Computed values

When gaseous WHF3 (name: trifluorohydridotungsten) is calculated with ωB97M-V without VV10//ωB97X-D3(BJ), the total dipole moment is 0.73 D.
We ran spin-polarized r²SCAN+rVV10 on geometries relaxed without spin on a short-circuited metal-ferroelectric-metal capacitor of P4mm BaTiO3(001) with SrO-terminated SrRuO3(001) as the metal (13 cation planes thick, ending in TiO2, cubic perovskite SrRuO3 strained to fit the film, abrupt single-domain model) (remark: the same calculation in r2SCAN+rVV10 missed its lab check; includes any change in the interface's bonding) and found that its Φ_n(P away from electrode) − Φ_n(P toward electrode) is 0.56 eV.
We ran hybrid DFT (HSE06) on Co-doped polar orthorhombic Hf0.5Zr0.5O2 (Pca2₁) with Co on 3.12% of cation sites and charge-compensating vacancies on 1.56% of O sites (stress-free, one quasi-random Zr16Hf15CoO63 cell) (remark: not checked against measurements) and found that its mean electronic dielectric constant is 4.52.
We ran HSE06 on r²SCAN geometries on a Zn atom (bonded to 3 O and 1 H; to 4 O without the defect; 1.70 Å from the defect) at an O vacancy holding two H (charge +2; as one H on metal and a hydroxyl; the missing O was bonded to 1 In and 3 Zn; nearest metals Zn at 1.9 Å, Zn at 1.9 Å, In at 2.4 Å, Zn at 2.5 Å and Zn at 3.0 Å) in amorphous In-Zn oxide (In:Zn = 1:3) (remark: such values missed their lab check; a learned potential made the glass) and found that its nuclear quadrupole coupling constant C_Q of ⁶⁷Zn is -12.6 MHz.
When the aqueous equilibrium [CrO3(OH)]⁻ + Cl⁻ + H⁺ ⇌ [CrO3Cl]⁻ + H2O is calculated with r²SCAN-D4/SMD//B3LYP-D4 with 12 explicit outer waters (remark: not checked against measurements, and ωB97M-V/SMD's mean absolute error on binding constants is 1.8 log units), the log10(K_eq) at T = 25 °C is -5.1.
When the band of the wag of NH2 bonded to Si (mixed with the Si-N stretch of NH2 bonded to Si; 3 modes per cell) at the reacting site before the step N-H* + SiMe3(NMe2) → N-SiMe3* + HNMe2 on Si(100)-(2×1), with one NH2 and one H on each dimer, and every NH2 on the same side of the row (1.2 nm² cell) is calculated with r²SCAN+rVV10 (remark: less sure, as it couples to atoms that were held), the weight of the assigned motion in the band is 65 %.
We ran rev-vdW-DF2 on NiI2* → NiI* + I* on Ni(111) (remark: this method puts whole depositions too far uphill) and found that its energy of reaction with all species adsorbed separately is 0.26 eV.
When the reaction HfCp(NMe2)3 → C11H22HfN3* + H* (by C-H scission; HfCp(NMe2)3 = (cyclopentadienyl)tris(dimethylamido)hafnium) at a full inhibitor layer of pyrrole (bound by pyrrole → C4H4N* + ½ H2; 4.7 per nm²), less one molecule per cell, on bare tungsten(110) (1.48 nm² cell) is calculated with r²SCAN+rVV10 (remark: not checked against measurements), the ΔE_TS (vs. separated reactants) is -0.23 eV, the E_a from the adsorbed state is 0.96 eV and the inhibitor-induced shift in transition-state energy (inhibited minus uninhibited surface, each at its best site) is 2.98 eV.
When the gas-phase DEA channel FeI2(CO)2 + e⁻ → FeI2(CO)⁻ + CO is calculated with ωB97M-V//ωB97X-D3(BJ) (remark: not checked against measurements; a ground state's spin is unsure), the thermochemical threshold at 0 K is -2.20 eV.
When a freestanding anatase-phase (I41/amd) TiO2 nanosheet with (112) faces and 6 cation layers (with 2 H2O taken up on each face per 29 Å² cell) is calculated with r²SCAN+rVV10 (remark: the same calculation in HSE06 missed its lab check; sensitive to the arrangement of H; the k-mesh can miss a band edge), the mean bulk-based ionization potential (IP) of the top and bottom surfaces is 6.58 eV.
We ran RPA@PBEsol//r²SCAN+rVV10 on SiMe3(OMe) adsorbed on amorphous Al2O3 with 7.2 OH per nm² (coverage 0.90 per nm², intact) (remark: not checked against measurements; one small patch, and a learned potential made the glass; the surface is metastable, as it has a lower form) and found that its adsorption energy E_ads (negative = exothermic) is -0.92 eV.
When the reaction HF(g) → HF(surface, split or whole) on fluorinated wurtzite ZnO(0001), with 5.6 bridging F per nm², after adsorbing 3.7 HF per nm² (1.08 nm² cell) is calculated with RPBE//r²SCAN+rVV10 (remark: not checked against measurements; a rebuilt layer, which a real surface needn't reach; the polar slab has an unscreened field), the mean energy change of the reaction on going from zero to this coverage is -0.99 eV and the ΔE_r averaged over the coverage interval starting at 1.9 nm⁻² and ending at this coverage is -0.89 eV.
We ran RPBE ΔSCF on r²SCAN+rVV10 geometries on a surface Al atom (bonded to 6 Ni and 4 Al, and to O of the adsorbate; 0.1 Å above the adsorbate-free surface's top heavy atom; one of 2 alike) beside intact adsorbed CF3COOH on bare NiAl(110) (coverage 1.08 per nm²) (remark: its lab check passed, but had no case like this; its calibration, in a metal, may not carry over) and found that its Al 2p3/2 XPS peak position on a Fermi-referenced binding-energy scale calibrated with one measured line is 72.72 eV.
When an O atom (bonded to 3 In and 1 Zn; 2.52 Å from the defect) at interstitial H (charge -1; as H on metal; nearest metals Zn at 1.8 Å, In at 2.0 Å, Zn at 2.1 Å, Ga at 3.1 Å and Ga at 3.4 Å) in non-crystalline InGaZnO4 formed by cooling at 3 kelvin per picosecond is calculated with HSE06 on r²SCAN geometries (remark: such values missed their lab check; a learned potential made the glass; usually not the lowest form at this charge; includes a lasting rearrangement of the glass), the ¹⁷O quadrupole coupling constant (C_Q) is -1.05 MHz.
We ran rev-vdW-DF2 on r²SCAN+rVV10 geometries on single Mg atom on freestanding 1T-SnS2 monolayer with two S vacancies at nearest sites on opposite faces (remark: the same calculation in r2SCAN+rVV10 missed its lab check) and found that its E_ads at the most favorable site, referenced to the isolated atom, positive for binding is 3.54 eV and its energy change from an adatom on the pristine sheet to the most stable site is -1.40 eV.
When wurtzite GaN doped with 12.5% B on the cation sites (stress-free, one quasi-random Ga42B6N48 cell) is calculated with DFT (r2SCAN) (remark: not checked against measurements), the ε_11^S (static, ⊥ c) is 10.04 and the c-axis static dielectric constant, strain-clamped is 11.85.
When the Σ21 (4-21)[11-2] symmetric tilt grain boundary in diamond-cubic C is calculated with hybrid DFT (HSE06) (remark: not checked against measurements), the GB energy is 4.355 J m-2.
We ran CCSD(T)//ωB97X-D3(BJ) on the gas-phase dissociative electron attachment e⁻ + AlMe2(SMe) → AlMe2 + SMe⁻ (remark: not checked against measurements) and found that its thermochemical threshold at 0 K is 2.17 eV.
We ran ωB97M-V with measured sublimation enthalpies and rev-vdW-DF2's formation energy of the solid on the reaction MoOCl4(g) + 5 SiH3Cl(g) → MoSi2(s) + 2 SiCl2(g) + SiO(g) + 5 H2(g) + 5 HCl(g) (remark: this method missed its lab check) and found that its ΔH_rxn(298 K) is 1.80 eV.
When the reaction CoCl(NH2)(g) → Co(NH2)(g) + Cl(g) is calculated with CCSD(T)//ωB97X-D3(BJ) (remark: not checked against measurements), the bond dissociation energy (BDE) at 0 K is 4.60 eV.
We ran PBE0-D3(BJ)/SMD//B3LYP-D4 on rupture of the Si–O bond of Si(OSiH3)2(OH)-OSiH3 (a molecular model of SiO2) by H2PO4⁻-assisted water attack in aqueous medium (3 further explicit waters, etchant at 1 mol/L, associative path) (remark: this method missed its lab check) and found that its Gibbs free energy of activation ΔG‡ at 25 °C for the greatest climb from the reactants or any previously reached minimum is 62.2 kJ/mol and its log10 of the Eyring rate constant per bond (s⁻¹) at 25 °C and 1 M etchant is 1.9.
When the gas-phase dissociative ionization e⁻ + Mo(CO)2(CNMe) → Mo(CO)(CNMe)⁺ + CO + 2 e⁻ (CNMe: methyl isocyanide) is calculated with r²SCAN-D4//ωB97X-D3(BJ) (remark: not checked against measurements), the thermochemical threshold at 0 K is 8.78 eV.
When I atom adsorbed on the Hf/N-terminated (100) surface of HfN is calculated with rev-vdW-DF2 (remark: the program warned about an electronic state), the zero-point energy change on adsorption (ΔZPE) is 0.01 eV, the net QTAIM charge on the adsorbate is -0.68 e, the work function shift on adsorption at 1 adsorbate per 1.03 nm² is 0.92 eV and the top harmonic vibrational frequency of the adsorbed species is 114 cm^-1.
When Ca-doped polar orthorhombic Hf0.5Zr0.5O2 (Pca2₁) with Ca on 6.25% of cation sites and charge-compensating vacancies on 3.12% of O sites ((001) film at +2% biaxial strain, one quasi-random Hf15Zr15Ca2O62 cell, single domain, axis 1 the long one and 3 along the polarization as counted from fluorite) is calculated with r²SCAN+rVV10 (remark: not checked against measurements), the elastic stiffness C44 is 79 GPa, the elastic stiffness C55 is 62 GPa and the elastic stiffness C66 is 89 GPa.